DFT-r2SCAN run on AgCu6VMo5O24 (P1) finished: energy above hull = 13 meV/atom, cohesive energy = 5.06 eV/atom, density = 4.53 g/cm³
DFT-r2SCAN run on Fe2Ge (Pnma, No. 62) finished: net magnetic moment = 1.65 μB per atom
DFT-r2SCAN run on TiZn2Al (P4/mmm, No. 123) finished: absorption of a small sphere in water (400 to 700 nm) = 16 μm²/μm³, absorption of a small sphere in water (700 to 1350 nm) = 6.7 μm²/μm³
DFT-r2SCAN run on YSiSe3 (P21/c) finished: nearest neighbours (Si–Se) = 2.26 Å, nearest neighbours (Y–Se) = 2.89 Å
DFT-r2SCAN run on CoNi5Ga2 (Pbam, No. 55) finished: resistivity times mean free path along worst axis = 18.0 ×10⁻¹⁶ Ω m², spin polarisation of current = 26 %
DFT-r2SCAN run on KTlCrO4 (Cmcm) finished: formation energy = -1.81 eV per atom
r²SCAN shifted to the HSE06 gap run on CaZn2As2 (P-3m1) finished: refractive index at 589 nm (across c) = 3.76, refractive index at 589 nm (along c) = 3.74
DFT-r2SCAN run on NbPd6In (P4/mmm) finished: states at the Fermi level = 0.16 per eV per atom
r²SCAN shifted to the HSE06 gap run on Tm2H4Se (R-3m, No. 166) finished: refractive index at long wavelengths = 2.65, electronic permittivity = 7.02, refractive index at 589 nm = 3.01, birefringence at long wavelengths = 0.116, birefringence at 589 nm = 0.396, onset of direct absorption at 1 per μm = 2.22 eV
r²SCAN+rVV10 run on Cs2BeTiTe4 (Fddd, No. 70) finished: quadrupole coupling size (Be) = 0.052 MHz, highest NQR line (Be) = 0.027 MHz, field gradient Vzz (Ti) = 0.43 ×10²¹ V/m², field gradient's asymmetry (Ti) = 0.62, quadrupole coupling size (Ti) = 2.59 MHz, highest NQR line (Ti) = 0.532 MHz
DFT-r2SCAN run on Sc8FeGa2 (C2/m, No. 12) finished: log moment slope with log volume = 2.95, hydrostatic bulk modulus = 66.8 GPa
DFT-r2SCAN run on Ta5W4Zn (P4/mmm, No. 123) finished: calculated band gap = 0.00 eV